First-principles data

Within PBE0-D3(BJ)//ωB97X-D3(BJ), gas-phase silyl group transfer between ScCl3 and SiH2Cl2 producing Sc(SiHCl2)Cl2 and HCl (remark: not checked against measurements) is found to have an enthalpy change from reactants to products at 298 K of 144.8 kJ mol⁻¹.